Simulation summary

## beta-CrPO4
DFT-PBE results
total magnetic moment per atom: 0.00 Bohr magnetons per atom